First-principles data

At the r²SCAN level, rhombohedral Li$_{8}$RhO$_{6}$ (R$\bar{3}$) shows an electron effective mass in the ab plane of 16 m_e and an electron effective mass along c of 24 m_e.
At the r²SCAN level, ScHfN2 (R-3m) shows an unscreened Drude plasma energy of 6.78 eV, an energy of the lowest plasmon mode of 2.52 eV, a spectral width of the transmission window above the plasmon of 0.48 eV, a Q$_{LSP}$ (−ε′/ε″) at 633 nm of 6.9, a solar absorptance of an opaque sample of 24 % and a visible transmittance T$_{vis}$ at a film thickness of 10 nm of 90 %.
At the r²SCAN level, tetragonal CuAu$_{6}$Ga (I4/mmm) shows an average volume per atom of 16.5 Å³/atom.
According to r2SCAN+rVV10, AuGaTe (P21/c) has an occupied Te 5s band center relative to the valence band maximum of -11.53 eV, a Te 5p electron count per atom (filled states) of 4.3 and an occupied Te 5p band center relative to the valence band maximum of -3.07 eV.